Simulation summary

clean Ge(100)-p(2×2) buckled-dimer surface after addition of 4.7 HCl per nm², recoil ejection of H from the surface, one trajectory with 3.377 eV imparted along the outward normal to H lying 0.50 Å below the uppermost atom and held to the surface by 1 H-Ge bond, 1.28 nm² surface cell at 0 K | r2SCAN molecular dynamics | outward z-displacement of H at time 2.26 fs 0.53 angstrom | outward z-displacement of H at time 5.41 fs 1.05 angstrom | outward z-displacement of H at time 10.36 fs 1.56 angstrom | outward z-displacement of H at time 17.68 fs 2.06 angstrom